Computed values

We ran r²SCAN on a (102)-oriented surface of orthorhombic Ca2Au3As (calcium gold arsenide) in Fmmm and found that its WF is 3.77 eV.

We ran r2SCAN+rVV10 on the (100) surface of A15 Mo3Pt in Pm-3n and found that its E_surf is 3.26 J m⁻².

We ran HSE06 on trigonal Ba3P6O6N8 in P-3 and found that its calculated bandgap is 6.06 eV.

We ran HSE06 on tetragonal Ca7Ti8SnO24 (calcium titanium tin oxide) in I-4m2 and found that its cell volume per atom is 11.2 Å³ per atom.